We ran r²SCAN+rVV10 on the In_6 cluster on the bare CoSi2(111) surface, Si-Co-Si trilayer termination (minimum-energy piled-up or vertical arrangement) and found that its shortest In-In distance in the cluster is 2.91 angstrom, its d_min(Co_surf) is 2.69 angstrom, its Q_Bader of the cluster is 1.63 e, its net Hirshfeld spin moment of the cluster is 0.0 Bohr magnetons and its cluster–substrate binding energy excluding the relaxation of the detached cluster (positive = bound) is 10.67 eV.
We ran r²SCAN+rVV10 on a 3-atom In cluster on bare TaC(100) (lowest flat-lying form) and found that its shortest In-In distance in the cluster is 3.16 angstrom, its d_min(C_surf) is 2.38 angstrom, its Q_Bader of the cluster is 0.34 e, its net Hirshfeld spin moment of the cluster is 0.0 Bohr magnetons and its cluster–substrate binding energy excluding the relaxation of the detached cluster (positive = bound) is 5.41 eV.
When a 3-atom In cluster on 4H-SiC(0001), with one H on each top Si atom (lowest flat-lying form) is calculated with r²SCAN+rVV10, the shortest In-In distance in the cluster is 2.90 angstrom, the d_min(H_surf) is 2.97 angstrom, the Q_Bader of the cluster is 0.09 e, the net Hirshfeld spin moment of the cluster is 2.8 Bohr magnetons and the cluster–substrate binding energy excluding the relaxation of the detached cluster (positive = bound) is 0.39 eV.